Compound; System; Functional; Remark; top of the occupied states relative to that of the polar Pca2_1 phase, anion-aligned [eV]; CBM position referenced to the CBM of the polar Pca21 phase, using anion alignment [eV]
antipolar orthorhombic (Pbca) ZrO2 with N on 1.56% of the anion sites and H on 1.56% of the anion sites; fully relaxed Zr32O62NH supercell; HSE06 on r2SCAN+rVV10 geometries; not checked against measurements; -0.01; -0.12
antipolar Pbca ZrO2 co-doped with 6.25% La and 6.25% Sc on the cation sublattice and charge-compensated by 3.12% vacancies on the O sublattice; fully relaxed, single Zr28La2Sc2O62 SQS; HSE06 on r2SCAN+rVV10 geometries; "not checked against measurements; a more distorted form of the stress-free polar phase is lower"; -0.10; -0.04